Calculated properties

Crystal  Case  Method  Remark  Result
amorphous InGaZnO4  O atom (bonded to 2 In and 1 Ga at 1.83 to 2.11 Å), defect-free, quenched sample 1  r²SCAN  such values missed their lab check; a learned potential made the glass  NQCC C_Q for ¹⁷O 5.63 MHz; asymmetry parameter η of the electric field gradient tensor 0.47
CHF3 adsorbed on α-quartz SiO2(0001) with 9.7 geminal silanols per nm²  coverage 0.70 per nm², intact  ωB97M-V//r2SCAN+rVV10  the same calculation in r2SCAN+rVV10 missed its lab check  adsorption energy, negative when adsorption is favourable -0.26 eV